First-principles data

r2SCAN gives an ordered alloy with arsenic at a site fraction x = 1/8 on the silicon sublattice of silicon (Si) [Fd-3m] (charge-neutral Si7As cell with P-43m symmetry, under [111] uniaxial tensile stress, remaining stresses zero) a lateral strain in the [1-10] direction at 15% elongation of -2.4 %, a lateral strain in the [1-10] direction at 17.5% elongation of -2.6 %, a lateral strain in the [1-10] direction at 20% elongation of -2.7 %, a lateral strain in the [1-10] direction at 22.5% elongation of -2.7 % and a lateral strain in the [1-10] direction at 25% elongation of -2.7 %.